G0W0@ωB97X-D3(BJ)//ωB97X-D3(BJ) run on gaseous RuCp(SiH3)(CO), name: carbonyl(cyclopentadienyl)(silyl)ruthenium (remark: not checked against measurements) finished: binding energy of the occupied level numbered 7 from the HOMO, degenerate sets counted once = 12.2 eV, binding energy of the occupied level numbered 8 from the HOMO, degenerate sets counted once = 12.4 eV, binding energy of the occupied level numbered 9 from the HOMO, degenerate sets counted once = 13.5 eV, binding energy of the occupied level numbered 10 from the HOMO, degenerate sets counted once = 14.2 eV, binding energy of the occupied level numbered 11 from the HOMO, degenerate sets counted once = 14.9 eV, binding energy of the occupied level numbered 12 from the HOMO, degenerate sets counted once = 15.0 eV
G0W0@ωB97X-D3(BJ)//ωB97X-D3(BJ) run on gaseous AsH(SiH3), name: hydrido(silyl)arsenic (remark: not checked against measurements) finished: binding energy of the occupied level numbered 7 from the HOMO, degenerate sets counted once = 17.4 eV, binding energy of the occupied level numbered 8 from the HOMO, degenerate sets counted once = 19.6 eV, binding energy of the occupied level numbered 9 from the HOMO, degenerate sets counted once = 20.3 eV